Computed values

a-SiCN:H (21 at.% H, Si<sub>46</sub>N<sub>32</sub>C<sub>26</sub>H<sub>28</sub>), reaction Si-H + H2O → Si-OH + H2 of one molecule with one Si-H bond, at the bond with the lowest transition state found by rev-vdW-DF2 on r²SCAN+rVV10 geometries (remark: barely checked against measurements; the glass is a bond-switching model; this glass's gap and easiest reactions may be those of defects; probably about 0.2 eV too low, to judge by coupled cluster on molecules) → barrier height from the molecule's lowest-energy configuration adjacent to the bond 1.45 eV
*SiBrCl → *SiBr + *Cl on t-MoSi<sub>2</sub>(112) (tetragonal phase, Si-terminated) by harmonic transition-state theory on rev-vdW-DF2 (remark: this method missed its lab check on barriers; the surface itself rearranges) → log10 of the reverse reaction rate per site in s⁻¹ at unit coverages and 300 °C 7.1
process e⁻ + C<sub>3</sub>F<sub>3</sub> → CF<sub>2</sub>⁻ + C<sub>2</sub>F (DEA, gas phase), parent molecule: trifluoropropargyl radical by PBE0-D3(BJ)//ωB97X-D3(BJ) (remark: not checked against measurements) → thermodynamic energy threshold E<sub>thr</sub> at 0 K 4.13 eV
Mo(110) (clean surface), Hf atom (bonded to 4 I, and to 4 Mo of the surface) of intact adsorbed HfI4, coverage 0.89 per nm² by RPBE ΔSCF on r²SCAN+rVV10 geometries (remark: not checked against measurements; partly dissociated, with a bond stretched by over 18%; less sure for a transition metal in a compound) → XPS chemical shift of Hf 4f7/2 vs. Hf bonded to 4 I in HfI<sub>4</sub>(g) (adsorbate-free surface work function added) -3.43 eV
ferroelectric lithium tantalate in R3c, Hf<sub>Li</sub> defect by HSE → ZPL (h⁺ capture at q = +2) 5.17 eV, relaxation energy for hole capture in charge state +2 1.07 eV, average phonon energy ⟨ħω⟩ for hole trapping at a defect of charge +2 75 meV, lower limit on the Huang–Rhys factor for hole capture by a center of charge +2 14.4, classical hole capture barrier (q = +2) 3.91 eV, vertical emission energy for radiative hole capture by the +2 state 4.10 eV
AlN (wurtzite), Ca content 12.5% and Zr content 12.5% of cation sites, stress-free, one quasi-random Al36Ca6Zr6N48 cell by r²SCAN+rVV10 → Bader charge of Al (average) 2.49 e, Bader charge of Zr (average) 2.28 e, Bader charge of Ca (average) 1.43 e, Bader charge of N (average) -2.33 e
CO on the bare aluminum (111) surface, coverage 0.91 per nm², intact by RPA@PBEsol//r²SCAN+rVV10 (remark: not checked against measurements) → adsorption energy (negative if bound) 0.04 eV
gas-phase reaction GeH3(NHtBu) → GeH3(NH2) + Me2C=CH2 by r²SCAN-D4//PBE0-D3(BJ) (remark: not checked against measurements) → ΔH‡ (298 K), one step 264.3 kJ mol⁻¹